DFT results

amorphous oxide with a metal composition of In:Ga:Zn = 1:4:1, Zn atom (neighbours O at 1.88, 1.93, 2.04 and 2.09 Å; nearest metal Ga at 2.93 Å; 2.67 Å from the defect) at an O vacancy (charge +2; the missing O was bonded to 2 Ga and 1 Zn; nearest metals Ga at 2.0 Å, Ga at 2.3 Å, Ga at 2.6 Å, Zn at 2.7 Å and In at 3.4 Å) by r2SCAN meta-GGA (remark: not checked against measurements; a learned potential made the glass; includes a lasting rearrangement of the glass; without the cell's charged background, about 0.2 eV higher per unit of positive charge; with the core hole its sign may differ) -> initial-state contribution to the Zn 1s binding energy shift from the average over Zn atoms in the defect-free film 0.31 eV, defect-induced initial-state shift in the Zn 1s binding energy of the same atom 0.62 eV